Calculated properties

Crystal; Space group; Case; Method; Remark; Result
NiSi₆₄; P4̄3m, cubic; n-type carriers; r2SCAN + spin-orbit coupling; The undoped crystal's own electrons and holes change the coefficient by 10 μV/K or more up to 10¹⁸ per cm³ at 600 K and up to 10¹⁹ at 900 K, and the second set's often at heavier doping and lower temperature too. Those values hang on the gap, and on giving electrons and holes the same relaxation time. HSE06 gives these bands a gap of 0.98 eV; "Seebeck coefficient at 300 K (doping 1e+18 per cm³) -366 μV/K; Seebeck coefficient at 300 K (doping 1e+19 per cm³) -195 μV/K; Seebeck coefficient at 300 K (doping 1e+20 per cm³) -106 μV/K; Seebeck coefficient at 300 K (doping 1e+21 per cm³) -39 μV/K"
grossite (Al₄CaO₇); -; at a temperature of 300 K; r2SCAN; -; "lattice thermal conductivity within one 100 nm grain (a) 4.1 W/(m K); lattice thermal conductivity within one 100 nm grain (b) 3.8 W/(m K); lattice thermal conductivity within one 100 nm grain (c) 5.6 W/(m K)"